DFT results

Q: What does PBEsol ΔSCF on r2SCAN+rVV10 geometries give for a C atom (bonded to 3 H and Si; one of 3 alike) of gaseous trimethylsilane (SiHMe3) (one molecule in free space)?
A: The core-level C 1s binding energy (from the vacuum level, calibrated to one measured line) is 289.98 eV and the core-level C 1s binding-energy shift (relative to C bonded to 4 H in gaseous CH4) is -0.85 eV.

Task: estimate the r2SCAN ΔSCF on r2SCAN+rVV10 geometries result for a C atom (in C2H3O2; bonded to 3 H and C) of reacted acetic acid (split into C2H3O2 (on Zr) and H (on O)) on clean monoclinic ZrO2(-111) slab (θ = 0.75 nm⁻²) (remark: its lab check passed, but had no case like this; other products may be lower).
Answer: core-level C 1s binding energy (from the vacuum level of the adsorbate-free surface, calibrated to one measured line) 290.70 eV

Task: estimate the r2SCAN ΔSCF on r2SCAN+rVV10 geometries result for a C atom (in C5H7O2; bonded to 3 H and C; one of 2 alike) of reacted acetylacetone (enol) (split into C5H7O2 (on Mo) and H (on Mo)) on Mo(110), with half a layer of O in threefold hollows (2×1) (coverage 0.89 per nm²) (remark: its lab check passed, but had no case like this; other products may be lower).
Answer: core-level C 1s binding energy (from the Fermi level, calibrated to one measured line) 285.22 eV

Q: What does HSE06 ΔSCF on r2SCAN+rVV10 geometries give for a C atom (in C6H16HfN2; bonded to 2 H, N and C; one of 2 alike) of the adsorbed product of the step O-H* + O-Hf(NEtMe)3* → (O)2Hf(NEtMe)2* + HNEtMe (earlier: Hf(NEtMe)4 binds at O-H and loses NEtMe as HNEtMe) on Si(100)-(2×1), with one OH and one H on each dimer, and every OH on the same side of the row (coverage 0.85 per nm²) (remark: its lab check passed, but had no case like this; the product may have lower forms)?
A: The core-level C 1s binding energy (from the vacuum level of the adsorbate-free surface, calibrated to one measured line) is 290.34 eV.

Q: What does PBEsol ΔSCF on r2SCAN+rVV10 geometries give for a C atom (bonded to 2 H, C and Ga; one of 3 alike) of gaseous triethylgallium (GaEt3) (one molecule in free space) (remark: its lab check passed, but lacked some of these elements)?
A: The core-level C 1s binding energy (from the vacuum level, calibrated to one measured line) is 289.61 eV and the core-level C 1s binding-energy shift (relative to C bonded to 4 H in gaseous CH4) is -1.23 eV.

Task: estimate the RPBE ΔSCF on r2SCAN+rVV10 geometries result for a C atom (bonded to 3 H and O; one of 2 alike) of gaseous dimethyl ether (Me2O) (one molecule in free space).
Answer: core-level C 1s binding energy (from the vacuum level, calibrated to one measured line) 292.17 eV and core-level C 1s binding-energy shift (relative to C bonded to 4 H in gaseous CH4) 1.33 eV

Q: What does PBEsol ΔSCF on r2SCAN+rVV10 geometries give for a C atom (bonded to 3 H and N; one of 10 alike) of intact adsorbed Ta(NMe2)5 on hydroxylated (-111) surface of monoclinic HfO2 with 2.3 terminal and 2.3 bridging OH groups per nm² (θ = 0.76 nm⁻²) (remark: its lab check passed, but had no case like this; at best metastable, as a reacted form is lower)?
A: The core-level C 1s binding energy (from the vacuum level of the adsorbate-free surface, calibrated to one measured line) is 290.23 eV.

Q: What does r2SCAN ΔSCF on r2SCAN+rVV10 geometries give for a surface C atom (bonded to 3 H, and to N of the adsorbate; 0.4 Å below the adsorbate-free surface's top heavy atom) beside reacted N2O (turned into CH3N2O (with CH3 from the slab, on Si)) on α-cristobalite SiO2(101) with 2.4 OSiMe3 and 2.4 OH per nm² (coverage 0.61 per nm²) (remark: its lab check passed, but had no case like this; one of several forms of this termination; other products may be lower)?
A: The core-level C 1s binding energy (from the vacuum level of the adsorbate-free surface, calibrated to one measured line) is 290.74 eV.